compound & space group & functional & calculated smallest direct gap [eV] \\
\hline
BiNaSeTe & No. 156 & AM05 & 0.939 \\